DFT results

Formula, Symmetry, Functional, Result
FrInH4, I41/amd, r2SCAN + SOC, VB spin splitting 0.00 meV; spin-splitting parameter α of the valence band 0.00 eV Å; conduction band spin-splitting energy 0.00 meV; conduction-band spin-splitting coefficient α 0.00 eV Å
NaBa2ReN4, P21/m, r2SCAN + SOC, VB spin splitting 0.00 meV; spin-splitting parameter α of the valence band 0.00 eV Å; conduction band spin-splitting energy 0.00 meV; conduction-band spin-splitting coefficient α 0.00 eV Å
C15H19NO5, P-1, r2SCAN + SOC, VB spin splitting 0.00 meV; spin-splitting parameter α of the valence band 0.00 eV Å; conduction band spin-splitting energy 0.00 meV; conduction-band spin-splitting coefficient α 0.00 eV Å
Li5PaSe5, C2/m, r2SCAN + SOC, VB spin splitting 0.00 meV; spin-splitting parameter α of the valence band 0.00 eV Å; conduction band spin-splitting energy 0.00 meV; conduction-band spin-splitting coefficient α 0.00 eV Å
BaAuScS3, P21/m, r2SCAN + SOC, VB spin splitting 0.00 meV; spin-splitting parameter α of the valence band 0.00 eV Å; conduction band spin-splitting energy 0.00 meV; conduction-band spin-splitting coefficient α 0.00 eV Å
K2CdCl4, Pbam, r2SCAN + SOC, VB spin splitting 0.00 meV; spin-splitting parameter α of the valence band 0.00 eV Å; conduction band spin-splitting energy 0.00 meV; conduction-band spin-splitting coefficient α 0.00 eV Å
TlIF4, C2/c, r2SCAN + SOC, VB spin splitting 0.00 meV; spin-splitting parameter α of the valence band 0.00 eV Å; conduction band spin-splitting energy 0.00 meV; conduction-band spin-splitting coefficient α 0.00 eV Å
BaSc2Se4, Pnma, r2SCAN + SOC, VB spin splitting 0.00 meV; spin-splitting parameter α of the valence band 0.00 eV Å; conduction band spin-splitting energy 0.00 meV; conduction-band spin-splitting coefficient α 0.00 eV Å
RbAg3GeS4, P21/m, r2SCAN + SOC, VB spin splitting 0.00 meV; spin-splitting parameter α of the valence band 0.00 eV Å; conduction band spin-splitting energy 0.00 meV; conduction-band spin-splitting coefficient α 0.00 eV Å
Ag2SnCl4, I41/amd, r2SCAN + SOC, VB spin splitting 0.00 meV; spin-splitting parameter α of the valence band 0.00 eV Å; conduction band spin-splitting energy 0.00 meV; conduction-band spin-splitting coefficient α 0.00 eV Å
RhSbTe, Pca21, r2SCAN + SOC, VB spin splitting 39 meV; conduction band spin-splitting energy 0.00 meV
C14H10ClN3S, P-1, r2SCAN + SOC, VB spin splitting 0.00 meV; spin-splitting parameter α of the valence band 0.00 eV Å; conduction band spin-splitting energy 0.00 meV; conduction-band spin-splitting coefficient α 0.00 eV Å
C15H15Br2NO4, P-1, r2SCAN + SOC, VB spin splitting 0.00 meV; spin-splitting parameter α of the valence band 0.00 eV Å; conduction band spin-splitting energy 0.00 meV; conduction-band spin-splitting coefficient α 0.00 eV Å
SrInI2Br, Cmcm, r2SCAN + SOC, VB spin splitting 0.00 meV; spin-splitting parameter α of the valence band 0.00 eV Å; conduction band spin-splitting energy 0.00 meV; conduction-band spin-splitting coefficient α 0.00 eV Å
GaSnF5, C2/c, r2SCAN + SOC, VB spin splitting 0.00 meV; spin-splitting parameter α of the valence band 0.00 eV Å; conduction band spin-splitting energy 0.00 meV; conduction-band spin-splitting coefficient α 0.00 eV Å
InAlF6, R-3, r2SCAN + SOC, VB spin splitting 0.00 meV; spin-splitting parameter α of the valence band 0.00 eV Å; conduction band spin-splitting energy 0.00 meV; conduction-band spin-splitting coefficient α 0.00 eV Å